trigonal aluminum antimonate in P3₁21, at p = 6 GPa by PET-MAD-S 1.6 (machine-learned potential) -> cell volume per atom 12.9 Å^3/atom